Calculated properties

crystal	symmetry	case	theory	work function φ [eV]
AgRa$_{6}$S$_{5}$(131)	Cmcm, no. 63	-	r2SCAN+rVV10	1.79
Co3RhSn4	P-62m	(20-21) surface	r²SCAN	4.40